First-principles data

Q: What does transition-state theory on r2SCAN+rVV10 give for the reaction O-H* + HfCl4 → O-HfCl3* + HCl at a full inhibitor layer of (dimethylamino)trimethylsilane (bound by SiMe3(NMe2) + H* → SiC3H9* + C2H7N; 2.7 per nm²) on amorphous MoO₃, OH coverage 4.1 nm⁻² (native MoOx model) (surface cell area 1.46 nm², p = 10 Pa) (remark: not checked against measurements; a surface atom is drawn up, over an unknown barrier; from a constrained structure, not a true saddle; one patch of a glass that a learned potential made; the products lie above the transition state; with estimated vibrations)?
A: The Arrhenius activation energy of the surface reaction starting from the adsorbed state at 250 °C is 0.55 eV, the log10 of the attempt frequency for reaction from the adsorbed state in s⁻¹ at 250 °C is 13.1, the log10 k_fwd (k_fwd in s⁻¹, adsorbed reactant) at 250 °C is 7.9 and the log10 γ (γ = reaction probability per collision) at 250 °C is -3.7.

Q: What does r2SCAN-D4//ωB97X-D3(BJ) give for GeH₂–GeH₂ bond cleavage in gas-phase Ge₂H₄ (parent molecule: digermene) (remark: not checked against measurements)?
A: The D_0 is 2.12 eV.

Q: What does B2GP-PLYP-D3(BJ)//ωB97X-D3(BJ) give for neutral loss of OH on electron ionization of gaseous TiCl₃(OH) (products: TiCl₃⁺ + OH + 2 e⁻) (remark: not checked against measurements)?
A: The thermodynamic energy threshold E_thr at 0 K is 13.27 eV.

Q: What does transition-state theory on r2SCAN+rVV10 give for the reaction RuCpEt(CO)2 → C9H9O2Ru* + H* (by C-H scission; RuCpEt(CO)2 = dicarbonyl(cyclopentadienyl)(ethyl)ruthenium) at a full inhibitor layer of aniline (bound by aniline → C6H6N* + ½ H2; 1.9 per nm²) on clean Ru(0001) (surface cell area 1.57 nm², p = 10 Pa) (remark: not checked against measurements; a higher saddle may lie on the way; an unconfirmed saddle; assumes that the H is carried off; with estimated vibrations)?
A: The log10 of the site-normalised net rate (s⁻¹) at 150 °C, parallel reactions not considered is 4.2, the log10 of the site-normalised net rate (s⁻¹) at 250 °C, parallel reactions not considered is 4.2 and the log10 of the site-normalised net rate (s⁻¹) at 350 °C, parallel reactions not considered is 4.1.

Q: What does r2SCAN with HSE06 band edges give for a substitutional Mo impurity at the Ge site (Mo_{Ge}) in alpha-quartz germanium(IV) oxide (remark: less sure for a partly filled d or f shell; the host's gap may be too narrow)?
A: The transition level ε(2+/1+) measured from the VBM is 2.87 eV, the transition level ε(2+/1+) measured down from the CBM is 2.61 eV, the transition level ε(1+/0) measured from the VBM is 4.11 eV and the transition level ε(1+/0) measured down from the CBM is 1.38 eV.

Q: What does r2SCAN+rVV10 give for the reaction SiH2(g) → SiH2* (addition to dangling bonds; the Si atom bridges the two sites) at two neighbouring atoms of a step's edge (bare C and bare C) on otherwise H-covered 4H-SiC(0001) with bilayer steps (2.62 nm² cell) (remark: this method missed its lab check on barriers; a lower path may exist; a spin crossing wasn't calculated; a structure isn't fully relaxed)?
A: The ΔE_TS with reactants at infinite separation as reference is -3.67 eV.

Task: estimate the DFT-r2SCAN result for interstitial C at the coincidence interface of Al-terminated θ-CuAl2(001) with Ti(0001) (ground-state site, 1 solute atom / 1.08 nm², 3:15 surface-cell match, in-plane rotation 15°, strain in Ti 0.1% and -3.6%) (remark: an idealized interface, with no sites tried inside the Ti; the partner has distorted; the host has moments that may be an artifact; the interface was relaxed in a higher electronic state).
Answer: shortest C-Al distance from the solute 2.03 angstrom, shortest C-Ti distance from the solute 2.05 angstrom and Voronoi volume V_V of solute C 9.4 Å³

Q: What does ωB97X-D3(BJ) give for the gas-phase reaction CH3CH2OH + cyclo[OSiH2OSiH2OSiH2] → CH3CH2OSiH2OSiH2OSiH2OH (second reactant: a molecular model of a siloxane ring of three Si; surface modeled: silica)?
A: The ΔS‡ (298 K, 1 bar, singlet path, vs. separated reactants) is -163.4 J/(mol K) and the vibrational zero-point component of Δ‡H on the singlet PES referenced to the separated reactants is -3.5 kJ/mol.